First-principles data

We ran HSE06 on the (100) surface of ordered PbSe0.5Te0.5 (Pmn21, no. 31) (t_film = 11.1 Å) and found that its electron affinity is 3.9 eV. We ran r²SCAN on the (101) surface of Zr2Nb2Pd (I4/mmm) (9.8 Å film) and found that its density of states within about 0.2 eV of the Fermi level is 1.006 states/eV per atom. When ScInW2O8 (P-3m1) is calculated with PET-OMat-S (machine-learned potential), the elastic constant C44 is 11.10 GPa and the Poisson's ratio (Hill average) is 0.283. When Sb_{Si} (site 2 of 3) in Fe11Si5 (Pm-3m, no. 221) (1 of 10 replaced) is calculated with OFR2 (remark: doubtful: the average over energy may be far from the value at the Fermi level itself, and can even change the other way), the spin polarisation near the Fermi level is 33.22 %. When CsLiCd3O4 (Cm, no. 8) is calculated with HISS, the calculated widest gap near the Fermi level is 3.010 eV and the calculated gap between filled and empty levels is 3.010 eV. When the (100) surface of La2Sb (P4/nmm, no. 129) (t_film = 9.2 Å) is calculated with HSE06, the work function is 2.9 eV. When the (110) surface of LaYAgCu (F-43m, no. 216) (t_film = 10.2 Å) is calculated with HSE06, the density of states within about 0.2 eV of the Fermi level is 0.772 states/eV per atom. When AgAl (Pmmn) is calculated with TPSS, the density of states within about 0.4 eV of the Fermi level is 0.250 states/eV per atom.